Computed values

formula; space group; case; method; result
V3Mn4Si; #166; W_V (8-fold site), substituted fraction x = 1/12; PBEsol+DMFT; "highest long-lived on-site d-electron moment in the paramagnetic (PM) phase 0.292 Bohr magnetons; maximum instantaneous local moment of a d shell 1.892 Bohr magnetons"
Zr6MnSn2; #189; -; PBEsol+DMFT; "highest long-lived on-site d-electron moment in the paramagnetic (PM) phase 0.441 Bohr magnetons; maximum instantaneous local moment of a d shell 2.056 Bohr magnetons; effective mass enhancement 1.090"
Co8Fe4Si3Ge; #123; -; PBEsol+DMFT; "highest long-lived on-site d-electron moment in the paramagnetic (PM) phase 2.602 Bohr magnetons; maximum instantaneous local moment of a d shell 2.800 Bohr magnetons"
zinc-blende InN; -; Ni_In, 6.25% Ni substitution; PBEsol+DMFT; "highest long-lived on-site d-electron moment in the paramagnetic (PM) phase 2.574 Bohr magnetons; maximum instantaneous local moment of a d shell 2.645 Bohr magnetons"